Simulation summary

[an optimally tuned hybrid (PBE-based)] Te2O5 (ditellurium pentoxide) [P2_1]: tuned share of exact exchange at short range = 24.4 %, spread of the Wannier function that it's tuned on = 0.93 Å²
[an optimally tuned hybrid (PBE-based)] Sc2Zr5O13 [R3]: tuned share of exact exchange at short range = 24.4 %, spread of the Wannier function that it's tuned on = 1.14 Å²
[an optimally tuned hybrid (PBE-based)] TlCaAsO4·6H2O [Pmn2_1]: tuned share of exact exchange at short range = 29.2 %, spread of the Wannier function that it's tuned on = 2.79 Å²
[an optimally tuned hybrid (PBE-based)] Zr3SnO8 [Fmm2]: tuned share of exact exchange at short range = 24.0 %, spread of the Wannier function that it's tuned on = 1.33 Å²